First-principles data

hexagonal Zr₆AlTe₂ (space group P6̄2m, No. 189), (112̄0) slab by PBEsol -> surface energy 1.49 J/m²